DFT results

At the PET-OMAD-S (machine-learned potential) level, NaLaGa8 (C2/m) shows a Hill shear modulus of 20.16 GPa and a Young's modulus (Voigt–Reuss–Hill average) of 53.81 GPa. At the PBE level, L11 NiCu(11-20) surface (5.0 Å film) shows a surface energy per unit area of 1.98 J/m2.